According to r²SCAN+rVV10, initially unpassivated InP(110) with fluorine adsorbed to an areal density of 8.2 atoms/nm² (1.47 nm² cell) (remark: a rebuilt layer, which a real surface needn't reach; from a provisional projection) has an average In-P back-bond ICOHP before surface modification (bonds that stay intact, surface In that receives 1 added F) of -4.62 eV and a mean ICOHP of remaining indium–phosphorus back bonds after the modification at surface In attached to 1 added F of -4.49 eV.